Computed values

rev-vdW-DF2 run on GeBi2Sb2Te7 (P3m1), -1% (0001) biaxial strain finished: energy relative to the unstrained cell = 1.371 meV/atom, mean in-plane stress, positive in tension = -0.678 GPa
PET-MAD-S 1.6 (machine-learned potential) run on Sr2TiNbO6 (P4/mmm), +2.4% (100) biaxial strain finished: energy relative to the unstrained cell = 14.83 meV/atom, mean in-plane stress, positive in tension = 7.550 GPa
DFT-PBEsol run on GeSi2O6 (C222), -1.5% (001) biaxial strain finished: energy relative to the unstrained cell = 2.594 meV/atom, mean in-plane stress, positive in tension = -1.715 GPa
PET-OMat-S (machine-learned potential) run on GeSi3 (R3m), -2.4% uniaxial deformation along [0001] finished: energy relative to the unstrained cell = 6.240 meV/atom, uniaxial stress, positive in tension = -3.936 GPa
PET-OMAD-S (machine-learned potential) run on Cu6ZnGe (P-6m2), +2% uniaxial deformation along [0001] finished: energy relative to the unstrained cell = 2.443 meV/atom, uniaxial stress, positive in tension = 3.172 GPa
DFT (LDA) run on ScGa2AlO6 (R3), -1.5% biaxial strain in the (0001) plane finished: energy relative to the unstrained cell = 6.642 meV/atom, mean in-plane stress, positive in tension = -7.497 GPa
PET-OMat-S+D3(BJ) (machine-learned potential) run on MoSSe (P3m1), +1% (0001) biaxial strain finished: energy relative to the unstrained cell = 2.685 meV/atom, mean in-plane stress, positive in tension = 2.297 GPa
MACE-MPA-0 (machine-learned potential) run on BaAuInAs2 (P3m1), -1.5% uniaxial deformation along [0001] finished: energy relative to the unstrained cell = 0.811 meV/atom, uniaxial stress, positive in tension = -0.631 GPa
GFN1-xTB (tight binding) run on corundum-type Ga2O3, -1.5% uniaxial deformation along [1-100] finished: energy relative to the unstrained cell = 1.028 meV/atom, uniaxial stress, positive in tension = -2.237 GPa
DFT-PBEsol run on Ge3Si (R3m), +2.4% (11-20) biaxial strain finished: energy relative to the unstrained cell = 13.00 meV/atom, mean in-plane stress, positive in tension = 3.735 GPa
PET-MAD-S 1.6 (machine-learned potential) run on Au4InSn (C2), +1.6% biaxial strain parallel to (001), zero out-of-plane strain (remark: doubtful) finished: energy relative to the unstrained cell = 7.634 meV/atom, mean in-plane stress, positive in tension = 3.432 GPa
PET-OMat-S (machine-learned potential) run on In3GaO6 (R3), +1.5% (0001) biaxial strain finished: energy relative to the unstrained cell = 5.368 meV/atom, mean in-plane stress, positive in tension = 4.593 GPa
DFT-PBEsol run on HfPtSi (Pnma), +0.5% (001) biaxial strain finished: energy relative to the unstrained cell = 0.900 meV/atom, mean in-plane stress, positive in tension = 1.816 GPa
DFT-PBEsol run on MgCd2SeTe2 (Cm), -1.5% uniaxial deformation along [010] finished: energy relative to the unstrained cell = 0.964 meV/atom, uniaxial stress, positive in tension = -0.605 GPa
DFT-PBEsol run on RbAlPBr (Cc), +1.5% biaxial strain parallel to (100), zero out-of-plane strain finished: energy relative to the unstrained cell = 1.426 meV/atom, mean in-plane stress, positive in tension = 0.541 GPa
DFT (r2SCAN) run on BaMgTe2O7 (Ama2), +3% uniaxial deformation along [100] finished: energy relative to the unstrained cell = 7.497 meV/atom, uniaxial stress, positive in tension = 5.780 GPa